Simulation summary

transition-state theory on r²SCAN+rVV10 run on slab of Si(111) whose top-layer atoms are each capped with one H, etch step (*Si)3Si• + SF4(g) → (*Si)3SiF + SF3(g) (the dangling bond taking F from SF4), cell area 1.15 nm² (remark: this method missed its lab check on barriers; semilocal DFT tends to lower or remove radicals' barriers) finished: log10 of the reaction rate per free site in s⁻¹ from the gas phase at 1 Torr and 25 °C = 3.2, log10 of the reaction rate per free site in s⁻¹ from the gas phase at 1 Torr and 250 °C = 2.6, log10 of the reaction rate per free site in s⁻¹ from the gas phase at 1 Torr and 600 °C = 2.5, log10 of the forward rate constant (s⁻¹) at 25 °C, starting from the adsorbed reactant = 5.3, log10 of the forward rate constant (s⁻¹) at 250 °C, starting from the adsorbed reactant = 8.7, log10 of the forward rate constant (s⁻¹) at 600 °C, starting from the adsorbed reactant = 10.5
transition-state theory on ωB97M-V//r²SCAN+rVV10 run on H-covered Si0.5Ge0.5(001)-2×1, coherently strained to Si (−2.0% in-plane strain), reaction BH3(g) + H* → BH2* + H2(g) (exchange with a surface group; the two bonds swap partners) at a surface Si atom, 2.36 nm² supercell (remark: not checked against measurements; one random arrangement of the alloy; other bonds change too) finished: log10 of the reaction rate per free site in s⁻¹ from the gas at 1 Torr and 400 °C = 4.2, log10 of the reaction rate per free site in s⁻¹ from the gas at 1 Torr and 600 °C = 4.5, log10 of the reaction rate per free site in s⁻¹ from the gas at 1 Torr and 800 °C = 4.7, log10 of the reaction rate per free site in s⁻¹ from the gas at 1 Torr and 1000 °C = 4.9